compound & symmetry & case & theory & remark & result \\
\hline
TlSe-type KInS2 & - & K_i⁰ center, 32-atom cell, from the pure elements & hybrid DFT (HSE06) & doubtful: it includes the strain energy of another functional's geometry & formation energy 2.69 eV \\
LaScC & Pmmn & - & DFT-PBEsol & - & density of states within about 0.4 eV of the Fermi level 0.958 states/eV per atom \\
Li3NpO4 & Fmmm & Ca substituting for Li (site 1 of 3), 1 in 12 & PBEsol+SOC & doubtful: the moment doesn't fit the electron count, so bands are partly filled on this k-mesh & net spin moment of the cell 7.693 μB; largest spin moment on one atom 2.049 μB; largest orbital moment on one atom, in size 1.805 μB \\
TaRh2 & Cmmm & (010) surface, 17.9 Å film & MVS & - & work function 4.70 eV \\